Q: What does HSE06 ΔSCF on r2SCAN+rVV10 geometries give for a Zn atom (in CH3Zn; bonded to C, and to 2 O of the surface) of reacted ZnMe2 (split into CH3Zn (on O) and CH3 (on In)) on pristine surface of amorphous InGaZnO4 (coverage 0.86 × 10¹⁴ cm⁻²) (remark: its lab check passed, but had no case like this; one small patch, and a learned potential made the glass; its calibration, in a metal, may not carry over; other products may be lower)?
A: The BE(Zn 2p3/2) relative to E_vac of the surface prior to adsorption (single-line experimental calibration) is 1027.38 eV.

Q: What does HSE06 ΔSCF on r2SCAN+rVV10 geometries give for a surface Zn atom (bonded to 5 O; 1.1 Å below the surface's top heavy atom; one of 6 alike) of hydroxylated wz-ZnO(0001) (5.6 μ-OH nm⁻²) (remark: the slab has an unscreened polarization field; its calibration, in a metal, may not carry over)?
A: The Zn 2p3/2 photoelectron peak position on a vacuum-referenced binding-energy scale calibrated with one experimental line is 1024.61 eV.